Calculated properties

DFT (r2SCAN) gives an O atom (bonded to 2 Ga and 1 Zn; 2.76 Å from the defect) at an O vacancy holding one H (charge -1; as H on metal; the missing O was bonded to 1 In, 1 Ga and 1 Zn; nearest metals In at 1.6 Å, Zn at 1.9 Å, Ga at 2.1 Å, Ga at 3.1 Å and Ga at 3.3 Å) in amorphous phase of In-Ga-Zn-O with 1:2:1 cation stoichiometry (remark: such values missed their lab check; a learned potential made the glass; it may ionize in a larger cell; metals trap two of the electrons, and in HSE06 such forms are almost never as stable as charge +1; includes a lasting rearrangement of the glass) a ¹⁷O quadrupole coupling C_Q (eQV_zz/h) of 4.77 MHz and an asymmetry parameter η of the electric field gradient tensor of 0.47.
HISS gives Sb$_{\mathrm{Hf}}$ in HfO$_{4}$Zr (Pc) (M$_{tot}$ = 1 μ_B at q = -2, M$_{tot}$ = 0 μ_B at q = -3, metastable state at q = -2) (remark: one charge is never the lowest (negative U); the same atoms are lower as another defect; the host also self-traps holes; such values missed their lab check) an emission FWHM at 0 K for hole capture in charge state -3 of 0.43 eV.
HISS gives the (V$_{\mathrm{O}}$ + Mg$_{\mathrm{Zn}}$) complex in wurtzite OZn (total magnetic moment 1 μB for q = +1 and 0 μB for q = 0) (remark: one charge is never the lowest (negative U); the pair isn't bound at some charges; from an extrapolated curve; such barriers missed their lab check, and real ones can be far lower) a classical electron capture barrier at charge +1 from the configuration coordinate diagram of 0.00 eV.
DFT (r2SCAN) gives the bound P–vacancy pair, with the vacancy on the Co site, in cubic AlCo (Pm$\bar{3}$m) (P coordination: 8 Al + 6 Co) (remark: run without spin, though r2SCAN would give the crystal moments) a shortest phosphorus-aluminum distance of 2.50 Å, a shortest phosphorus-cobalt distance of 2.83 Å and a P offset from the closest perfect-lattice Co position (a vacancy) of 0.00 Å.
r2SCAN+rVV10 predicts that one Y atom adsorbed on the (111) face of TiN terminated by NH in place of every atom of the next N plane (remark: it has partly or wholly broken a bond of the surface; an idealized termination) has a closest H separation at the energetically most favourable adsorption site of 2.08 Å, a z$_{ad}$ − z$_{top}$(clean) at the lowest-energy site of 0.50 Å, a QTAIM (Bader) charge at the minimum-energy site of 2.01 e and an absolute Hirshfeld spin moment of the adatom at its most stable site of 0.00 Bohr magnetons.
HSE06 on r2SCAN geometries predicts that the nearest metal to an H on metal at an O vacancy holding two H (charge +2) in amorphous oxide of In and Ga in the atomic ratio 3:1 (remark: such values missed their lab check; a learned potential made the glass; some sites include a lasting rearrangement of the glass) has an average absolute value of e²qQ/h (C_Q) for ⁷¹Ga at 5 such sites occupied by gallium of 17.2 MHz, a smallest absolute ⁷¹Ga NQCC (C_Q) across 5 sites where that atom is Ga of 12.0 MHz, a greatest absolute value of e²qQ/h (C_Q) for ⁷¹Ga among 5 such sites occupied by gallium of 20.4 MHz and a ⁷¹Ga NMR C_Q magnitude spread (1σ, 5 sites where that atom is Ga) of 3.3 MHz.
B3LYP-D4/C-PCM predicts that the intermediate in the aqueous oxidation of the Si-Si bond of SiF3-SiH2BH3⁻ (a cluster model of boron-doped silicon) by H2O2 (3 further explicit waters, etchant at 1 mol/L, multistep oxidation; at this point: adduct) has a d(Si–Si) for the bond to the leaving group of 2.359 Å, a Si–O bond distance (new bond) of 1.873 Å and a bond angle between the newly attached and departing groups of 95 deg.
r2SCAN ΔSCF predicts that a Ga atom (neighbours O at 1.84, 1.85 and 1.88 Å; H at 1.66 Å; nearest metal Ga at 3.10 Å; 1.66 Å from the defect) at an O vacancy holding one H (charge +1; as H on metal; the missing O was bonded to 3 Ga; nearest metals Ga at 1.7 Å, Ga at 2.1 Å, Ga at 2.2 Å, Ga at 3.4 Å and Ga at 3.6 Å) in amorphous In-Ga oxide (In:Ga = 1:5) (remark: not checked against measurements; a learned potential made the glass; the structure isn't a minimum in HSE06; without the cell's charged background, about 0.2 eV higher per unit of positive charge) has a core-electron binding energy shift ΔCEBE of Ga 2p from the Ga mean in the defect-free film of 0.73 eV.